At the rev-vdW-DF2 level, interstitial O in the W(110) subsurface (1.8 O atoms/nm², most stable site 2.15 to 4.3 Å deep) shows a lowest of the three O normal-mode frequencies in a rigid host of 389 1/cm, a frequency ν of the second stiffest of the three localized O modes with the host held fixed of 585 1/cm and a highest of three vibrational eigenfrequencies with only the O atom free to move of 782 1/cm. According to rev-vdW-DF2, the transition state of oxygen in-diffusion at the (10-10) surface of ruthenium (1.4 O atoms/nm², between its most stable site on the surface and that up to 2.15 Å deep) has a frequency ν of the softer of the two O vibrations perpendicular to the diffusion path, host held fixed of 547 1/cm and an O vibrational frequency (higher of two transverse modes, frozen lattice) of 668 1/cm. At the r2SCAN level, an excess oxygen atom in a-TaC (in one cell, at the highest saddle of the easiest endless path, with nearby atoms Ta 1.96, Ta 1.99, Ta 2.05 Å away) (remark: a learned potential made the glass; no mode is imaginary here, as the unstable one also moves the host) shows a lowest of the three normal-mode frequencies of oxygen in a rigid host of 144 1/cm, a median of the three oxygen vibration frequencies in the frozen-host approximation of 644 1/cm and a vibration frequency of the stiffest of the three oxygen modes in a static host of 670 1/cm.